Computed values

Within r2SCAN, TiAl2 (I41/amd) (-1.6% biaxial strain parallel to (100)) is found to have a lattice constant c of 23.76 Å, a crystallographic density D_x of 3.673 g/cm³, a mean NN distance of 2.698 Å, a minimum distance from Ti to its nearest neighbors of 2.688 Å, a d_max from Ti to its first coordination shell of 2.995 Å and a strain along the (100) plane normal of 1.022 %. When unstrained TiAl2 (I41/amd) is measured, the density is 3.512 g/cm³ (X-ray density). When unstrained TiAl2 (r-TiAl2, HfGa2 type, I41/amd) is measured, a = 3.971, c = 24.313 Å.
Within r2SCAN, CaAuGa3 (I4mm) is found to have a mean atomic volume of 19.8 Å³ per atom.